| Compound | Space group | Case | Functional | Remark | Lowest stable charge [e] |
|---|---|---|---|---|---|
| GaAl3P4 | P-43m | W on Al's site, an ordered alloy | r2SCAN with HSE06 band edges | - | -1 |
| zinc-blende GaP | F-43m | interstitial B | hybrid DFT (HSE06) | a lower state may be missing; a further charge may be stable; this method missed its lab check | -1 |